Calculated properties

## ScHfIrAg [F4̄3m, #216], constrained to the ScHfIrRh lattice
PBEsol results
λ_e-ph: 0.649
electronic mean free path at T = 300 K: 3.301 nm

## CrSbF₆ [R3̄, #148]
HSE06 results
remark: doubtful: two programs disagree under PBEsol
atomic volume: 16.4 A^3/atom